## hydroxylated monoclinic ZrO2(-111), with 4.5 bridging OH per nm², Cl atom (in Cl3Ti; bonded to Ti, and to Zr of the surface; Cl-Ti 2.38 Å, Cl-surface Zr 2.76 Å) of the adsorbed product of the step O-H* + TiCl4 → O-TiCl3* + HCl, coverage 0.75 per nm²
PBEsol ΔSCF on r2SCAN+rVV10 geometries results
remark: its lab check passed, but had no case like this; the product may have lower forms
binding energy E_b of the chlorine 2p3/2 level with respect to the vacuum level of the surface without adsorbates (calibrated to one measured line): 203.38 eV

## Si(100)-(2×1):H,OH with one of each on every dimer and all OH along the same edge of the row, Cl atom (bonded to Ga; one of 3 alike) of intact adsorbed GaCl3, at a coverage of 0.85/nm²
r2SCAN ΔSCF on r2SCAN+rVV10 geometries results
remark: its lab check passed, but had no case like this; the surface is metastable, as it has a lower form
binding energy E_b of the chlorine 2p3/2 level with respect to the vacuum level of the surface without adsorbates (calibrated to one measured line): 203.57 eV

## bare θ-TaN(0001), ending in Ta, Cl atom (in ClMo; bonded to Mo, and to 3 Ta of the surface) of reacted MoO2Cl2 (split into ClMo (on Ta), 2 × O (on Ta) and Cl (on Ta)), at a coverage of 1.12/nm²
r2SCAN ΔSCF on r2SCAN+rVV10 geometries results
remark: its lab check passed, but had no case like this; the surface is metastable, as it has a lower form; other products may be lower
E_B(Cl 2p3/2) (E_F = 0, calibrated to one experimental line): 200.57 eV

## bare hexagonal La2O3(0001) surface, Cl atom (in Cl3Si; bonded to Si, and to La of the surface; one of 3 alike) of reacted SiCl4 (split into Cl3Si (on La and O) and Cl (on La)), at a coverage of 0.83/nm²
PBEsol ΔSCF on r2SCAN+rVV10 geometries results
remark: its lab check passed, but had no case like this; other products may be lower; a little less sure, as it converged slowly
binding energy E_b of the chlorine 2p3/2 level with respect to the vacuum level of the surface without adsorbates (calibrated to one measured line): 205.24 eV

## clean (10-10) surface of wurtzite ZnO, Cl atom (in Cl3Si; bonded to Si; Cl-Si 2.02 Å; one of 2 alike) of the adsorbed product of the step Si2Cl6 → SiCl3* + SiCl3* (SiCl3 = trichlorosilyl), at a coverage of 0.75/nm²
PBEsol ΔSCF on r2SCAN+rVV10 geometries results
remark: its lab check passed, but had no case like this; the product may have lower forms
binding energy E_b of the chlorine 2p3/2 level with respect to the vacuum level of the surface without adsorbates (calibrated to one measured line): 205.39 eV

## HfO2 (amorphous, 6.7 surface F per nm²), Cl atom (bonded to Si, and to Hf of the surface) of intact adsorbed SiMe3Cl, at a coverage of 0.84/nm²
r2SCAN ΔSCF on r2SCAN+rVV10 geometries results
remark: its lab check passed, but had no case like this; one small patch, and a learned potential made the glass; the surface is metastable, as it has a lower form
binding energy E_b of the chlorine 2p3/2 level with respect to the vacuum level of the surface without adsorbates (calibrated to one measured line): 205.78 eV

## bare Au(111) slab, Cl atom (in Cl4Mo; bonded to Mo; Cl-Mo 2.25 Å) of the adsorbed product of the step MoCl5 → MoCl4* + Cl*, at a coverage of 0.86/nm²
RPBE ΔSCF on r2SCAN+rVV10 geometries results
remark: its lab check passed, but had no case like this; the real surface's full reconstruction is left out; the product may have lower forms
E_B(Cl 2p3/2) (E_F = 0, calibrated to one experimental line): 197.77 eV

## Ge(100)-p(2×2) (clean, buckled dimers), Cl atom (bonded to Zr, and to Ge of the surface) of intact adsorbed ZrCl4, at a coverage of 0.78/nm²
HSE06 ΔSCF on r2SCAN+rVV10 geometries results
remark: its lab check passed, but had no case like this
binding energy E_b of the chlorine 2p3/2 level with respect to the vacuum level of the surface without adsorbates (calibrated to one measured line): 203.99 eV

## bare TiN(100) surface, Cl atom (bonded to Ti of the surface) of reacted SiMeCl3 (split into CH3Cl2Si (on Ti) and Cl (on Ti)), at a coverage of 0.86/nm²
r2SCAN ΔSCF on r2SCAN+rVV10 geometries results
remark: its lab check passed, but had no case like this; other products may be lower
E_B(Cl 2p3/2) (E_F = 0, calibrated to one experimental line): 198.08 eV

## bare Pt(111) slab, Cl atom (in Cl2Ti; bonded to Ti; one of 2 alike) of the adsorbed product of the step TiCl3* → TiCl2* + Cl* (earlier: TiCl4 dissociates at its bond to Cl), at a coverage of 0.94/nm²
PBEsol ΔSCF on r2SCAN+rVV10 geometries results
remark: its lab check passed, but had no case like this; the program warned about the relaxation's electronic state; the product may have lower forms
E_B(Cl 2p3/2) (E_F = 0, calibrated to one experimental line): 197.96 eV

## α-cristobalite SiO2(101) with 2.4 OSiMe3 and 2.4 OH per nm², Cl atom (bonded to Sn; Cl-Sn 2.33 Å; one of 3 alike) of intact adsorbed SnCl4, coverage 0.61 per nm²
r2SCAN ΔSCF on r2SCAN+rVV10 geometries results
remark: its lab check passed, but had no case like this; one of several forms of this termination
binding energy E_b of the chlorine 2p3/2 level with respect to the vacuum level of the surface without adsorbates (calibrated to one measured line): 204.45 eV

## bare Al(111) slab, Cl atom (bonded to 2 Al of the surface) of reacted ClF3 (split into Cl (on Al) and 3 × F (on Al)), at a coverage of 0.91/nm²
PBEsol ΔSCF on r2SCAN+rVV10 geometries results
remark: its lab check passed, but had no case like this; other products may be lower
E_B(Cl 2p3/2) (E_F = 0, calibrated to one experimental line): 199.31 eV

## bare W(110), Cl atom (in BCl2; bonded to B, and to 2 W of the surface) of the adsorbed product of the step BCl3 → BCl2* + Cl*, coverage 0.88 per nm²
r2SCAN ΔSCF on r2SCAN+rVV10 geometries results
remark: its lab check passed, but had no case like this; the product may have lower forms
E_B(Cl 2p3/2) (E_F = 0, calibrated to one experimental line): 199.93 eV

## bare Mo(110) slab, Cl atom (bonded to Si, and to Mo of the surface; one of 2 alike) of intact adsorbed SiMeCl3, at a coverage of 0.89/nm²
PBEsol ΔSCF on r2SCAN+rVV10 geometries results
remark: its lab check passed, but had no case like this; at best metastable, as a reacted form is lower
E_B(Cl 2p3/2) (E_F = 0, calibrated to one experimental line): 200.52 eV

## bare Cu(100) slab, Cl atom (bonded to 4 Cu of the surface; one of 2 alike) of reacted Cl2 (split into 2 × Cl (on Cu)), at a coverage of 0.99/nm²
r2SCAN ΔSCF on r2SCAN+rVV10 geometries results
remark: other products may be lower
E_B(Cl 2p3/2) (E_F = 0, calibrated to one experimental line): 198.71 eV

## bare β-Si3N4 (10-10) surface, Cl atom (bonded to Si, and to Si of the surface) of intact adsorbed SiCl4, at a coverage of 0.76/nm²
PBEsol ΔSCF on r2SCAN+rVV10 geometries results
remark: its lab check passed, but had no case like this; at best metastable, as a reacted form is lower
binding energy E_b of the chlorine 2p3/2 level with respect to the vacuum level of the surface without adsorbates (calibrated to one measured line): 207.20 eV

## bare AlN(10-10) surface, Cl atom (bonded to 2 Al of the surface) of reacted Si2Cl6 (split into Cl4Si2 (on Al and N) and 2 × Cl (on Al)), at a coverage of 1.08/nm²
HSE06 ΔSCF on r2SCAN+rVV10 geometries results
remark: its lab check passed, but had no case like this; other products may be lower
binding energy E_b of the chlorine 2p3/2 level with respect to the vacuum level of the surface without adsorbates (calibrated to one measured line): 204.39 eV

## TiN(111)/Hf0.5Zr0.5O2 (orthorhombic)/TiN(111) + 5.6 O/nm², added Cl atom (bonded to 3 Ti at 2.45 to 2.50 Å and 2 Hf at 2.57 to 2.62 Å; 1.5 Å into the orthorhombic Hf0.5Zr0.5O2 from the electrode's outer plane that the polarization points towards) at interstitial Cl (1.5 Å into the orthorhombic Hf0.5Zr0.5O2 from the electrode's outer plane that the polarization points towards) in a stack
PBEsol ΔSCF on r2SCAN geometries results
remark: atoms' shifts narrowly missed their lab check; one small model of the interface; the oxide has a head-to-head domain wall; includes a wider rearrangement of the stack; atoms move off their sites; the oxide's binding energies are probably too high
Cl 2p3/2 core-electron binding energy (CEBE) from the Fermi level, with one-line calibration to experiment: 201.41 eV

## bare GaN(10-10) surface, Cl atom (in AlCl2; bonded to Al) of reacted AlCl3 (split into AlCl2 (on Ga and N) and Cl (on Ga)), at a coverage of 1.01/nm²
r2SCAN ΔSCF on r2SCAN+rVV10 geometries results
remark: its lab check passed, but had no case like this; other products may be lower
binding energy E_b of the chlorine 2p3/2 level with respect to the vacuum level of the surface without adsorbates (calibrated to one measured line): 204.42 eV

## bare 4H-SiC(11-20), Cl atom (in BCl2; bonded to B, and to Si of the surface) of reacted BCl3 (split into BCl2 (on C and Si) and Cl (on Si)), coverage 0.93 per nm²
HSE06 ΔSCF on r2SCAN+rVV10 geometries results
remark: its lab check passed, but had no case like this; other products may be lower
binding energy E_b of the chlorine 2p3/2 level with respect to the vacuum level of the surface without adsorbates (calibrated to one measured line): 206.30 eV

## bare NiSi(010), in the setting Pnma, whose b is the shortest axis, Cl atom (in Cl3Nb; bonded to Nb, and to Si of the surface; Cl-Nb 2.91 Å, Cl-surface Si 2.13 Å) of reacted NbCl5 (split into Cl3Nb (on Ni and Si), Cl (on Si) and Cl (on Ni and Si)), coverage 0.89 per nm²
r2SCAN ΔSCF on r2SCAN+rVV10 geometries results
remark: its lab check passed, but had no case like this; the thin slab distorts; the surface is metastable, as it has a lower form; other products may be lower
E_B(Cl 2p3/2) (E_F = 0, calibrated to one experimental line): 198.56 eV

## clean Si0.5Ge0.5(100)-p(2×2) with buckled dimers, Cl atom (bonded to Zr; one of 2 alike) of intact adsorbed ZrCl4, at a coverage of 0.82/nm²
HSE06 ΔSCF on r2SCAN+rVV10 geometries results
remark: its lab check passed, but had no case like this; one random arrangement of the alloy
binding energy E_b of the chlorine 2p3/2 level with respect to the vacuum level of the surface without adsorbates (calibrated to one measured line): 203.42 eV

## bare Rh(111) slab, Cl atom (bonded to 3 Rh of the surface) of the adsorbed product of the step MoOCl4 → MoOCl3* + Cl*, at a coverage of 1.01/nm²
r2SCAN ΔSCF on r2SCAN+rVV10 geometries results
remark: its lab check passed, but had no case like this; the product may have lower forms
E_B(Cl 2p3/2) (E_F = 0, calibrated to one experimental line): 198.50 eV

## In2O3(111) (bixbyite, clean surface), Cl atom (in Cl4Ta; bonded to Ta, and to In of the surface; Cl-Ta 2.55 Å, Cl-surface In 2.51 Å) of reacted TaCl5 (split into Cl4Ta (on In and O) and Cl (on In)), at a coverage of 0.56/nm²
HSE06 ΔSCF on r2SCAN+rVV10 geometries results
remark: its lab check passed, but had no case like this; other products may be lower
binding energy E_b of the chlorine 2p3/2 level with respect to the vacuum level of the surface without adsorbates (calibrated to one measured line): 204.10 eV

## bare InAs(110), Cl atom (in ClMoO2; bonded to Mo) of the adsorbed product of the step MoO2Cl2 → MoO2Cl* + Cl*, coverage 0.64 per nm²
PBEsol ΔSCF on r2SCAN+rVV10 geometries results
remark: its lab check passed, but had no case like this; the product may have lower forms; less sure, as electrons probably drifted into a level that the hole pulls down
binding energy E_b of the chlorine 2p3/2 level with respect to the vacuum level of the surface without adsorbates (calibrated to one measured line): 204.08 eV

## HfO2/SiO2 on strained Si0.75Ge0.25(001) lattice-matched in plane to Si, added Cl atom (bonded to 1 Si at 2.07 Å; 1.5 Å into the amorphous SiO2 from the Si0.75Ge0.25/SiO2 interface at the channel's upper face) at a Si dangling bond (backed by two Si and one Ge) with added Cl (charge 0; 0.5 Å into the amorphous SiO2 from the Si0.75Ge0.25/SiO2 interface at the channel's upper face) in a stack
r2SCAN ΔSCF on HSE06 geometries results
remark: atoms' shifts narrowly missed their lab check; one small model of the interface; the alloy is an ordered stand-in
Cl 2p3/2 core-level energy below the Si0.75Ge0.25 valence band maximum, with one-point calibration to experiment: 198.94 eV

## bare Ta(110) slab, Cl atom (bonded to Mo, and to 3 Ta of the surface; one of 4 alike) of intact adsorbed MoCl5, at a coverage of 0.81/nm²
r2SCAN ΔSCF on r2SCAN+rVV10 geometries results
remark: its lab check passed, but had no case like this; at best metastable, as a reacted form is lower
E_B(Cl 2p3/2) (E_F = 0, calibrated to one experimental line): 199.98 eV

## bare Co(0001) slab, Cl atom (bonded to Zr, and to 2 Co of the surface; one of 2 alike) of intact adsorbed ZrCl4, at a coverage of 1.19/nm²
r2SCAN ΔSCF on r2SCAN+rVV10 geometries results
remark: its lab check passed, but had no case like this
E_B(Cl 2p3/2) (E_F = 0, calibrated to one experimental line): 198.96 eV

## amorphous Al2O3 between Mo(110) electrodes with 6.2 more O per nm², added Cl atom (bonded to 2 Al at 2.22 to 2.49 Å and 1 Mo at 2.48 Å; 2.2 Å into the amorphous Al2O3 from the electrode's outer plane) at interstitial Cl (2.2 Å into the amorphous Al2O3 from the electrode's outer plane) in a stack
LAK ΔSCF on r2SCAN geometries results
remark: atoms' shifts narrowly missed their lab check; one small model of the interface; the stack has a lower, rebuilt form; includes a wider rearrangement of the stack; the oxide's binding energies are probably too high
Cl 2p3/2 core-electron binding energy (CEBE) from the Fermi level, with one-line calibration to experiment: 199.89 eV

## bare Ir(111) slab, Cl atom (bonded to Si, and to Ir of the surface) of intact adsorbed SiMe2Cl2, at a coverage of 0.98/nm²
RPBE ΔSCF on r2SCAN+rVV10 geometries results
remark: its lab check passed, but had no case like this; at best metastable, as a reacted form is lower
E_B(Cl 2p3/2) (E_F = 0, calibrated to one experimental line): 199.33 eV